At the GGA-PBEsol level, Zr-site vanadium in Al3PdZr2 [R-3m] (1 in 8) shows a substitutional energy of 1.21 eV.
According to HSE, a (10-10)-oriented Sn2Al3RhSc3 surface [P-62m] (18.0 Å film) (remark: doubtful: it includes the strain energy of another functional's geometry) has a surface energy γ of 1.11 J/m².
According to r2SCAN+D3(BJ), Be2Si2NAs3 [C2] has a threshold energy for strong absorption (10 per micrometer) of 2.544 eV, a 589 nm reflectivity of 32.38 %, a refractive index at a wavelength of 589 nm of 3.638, a k (589 nm) of 0.100, a refractive index at a wavelength of 193 nm of 1.938 and a k (193 nm) of 2.701.
According to GGA-PBEsol, a (10-10)-oriented Cu4Ti3Ge2 surface [P-62m] (5.3 Å film) has a surface energy γ of 2.22 J/m².
According to r2SCAN+rVV10, a neutral Sn monovacancy (site 2 of 2) in PtSn4Se10 [P-3m1] (45-atom cell, from the pure elements) (remark: doubtful: the cell's symmetry or starting geometry may have kept it from a lower structure) has an energy of formation of 5.45 eV.
At the PET-OMat-S (machine-learned potential) level, SnGa4Mg2GeN8 [Amm2] shows a Voigt–Reuss–Hill shear modulus of 83.67 GPa, a Young's modulus (Voigt–Reuss–Hill average) of 209.4 GPa, an ω_max(Γ) of the simulation cell of 689.1 cm^-1, a ν_VRH of 0.251, a longitudinal wave velocity of the polycrystalline aggregate of 6.944 km/s and an aggregate shear-wave velocity VS of 4.003 km/s.
According to r²SCAN, Ni-site Pt in Ni2HfAs2 [P-3m1] (1 in 12) has a lattice constant a of 3.966 angstrom, a lattice constant c of 5.892 angstrom, an average nearest-neighbor distance at the 4-coordinate dopant site of 2.455 angstrom and a relative change in volume per atom of 1.464 %.
At the GGA-PBEsol level, a neutral Pd monovacancy in BiPdTi6 [Pm-3] (32-atom cell, from the pure elements) shows an energy of formation of 4.60 eV.